First-principles data

With r²SCAN, we obtain for the V_Ge (q = 0) defect (site 2 of 7) in ordered Sn0.375Ge0.4375Si0.1875 (space group Pm) (32 atoms per supercell) a mean outward relaxation of the nearest neighbours around the defect of -0.537 Å and a maximum change in position of a host atom of 2.062 Å. Calculations on the (100) surface of Ti3Ga (space group Pmmn) (6.9 Å film) with MS-B86bl (remark: doubtful: it includes the strain energy of another functional's geometry) yield a specific surface energy of 1.99 J/m^2. With r²SCAN, we obtain for the (0001) surface of Sc4Rh2Ga (space group R-3m) (21.8 Å film) a WF of 2.77 eV. Calculations on the (0 0 1) face of Al2CoY (space group Cmcm) (7.0 Å slab) with HSE yield a density of states N(E) averaged over approximately E_F ± 0.2 eV of 0.371 states/eV per atom. With BLYP, we obtain for theta-Al2O3 a calculated largest energy gap near the Fermi level of 5.011 eV and a calculated HOMO-LUMO gap of 5.011 eV. Experiment gives it a band gap of 7.4 eV (θ). Calculations on Y substituting for Ba in Ba4BiSe2 (space group I41/amd) (1 in 16) with GGA-PBEsol yield a substitution energy of 1.01 eV. With PET-MAD-S 1.6 (machine-learned potential), we obtain for the Br_Te defect in Te4Ti5 (space group I4/m) (sublattice concentration 1/12) a substitution energy of 0.46 eV. With BEEF-vdW, we obtain for triclinic BiNbO4 (remark: doubtful: it includes the strain energy of another functional's geometry) a formation enthalpy of -2.18 eV per atom. With r²SCAN, we obtain for CGe3Sn2 (space group P3m1) a formation enthalpy of 0.41 eV per atom. Calculations on the (1 1 0) face of Cr4NiV5 (space group P4/mmm) (8.2 Å slab) with BLYP yield a calculated electronic band gap of 0.00 eV. With HSE, we obtain for Li2TlAsS4 (space group I-42m) a calculated largest energy gap near the Fermi level of 2.279 eV and a calculated HOMO-LUMO gap of 2.279 eV. With rVV10, we obtain for the Re_V defect (5-fold site) in O5V2 (space group P-1) (sublattice concentration 1/8) a calculated largest energy gap near the Fermi level of 1.144 eV and a calculated HOMO-LUMO gap of 0.031 eV. As measured, undoped O5V2 (Pmmn) has a band gap of 2.2 eV (indirect).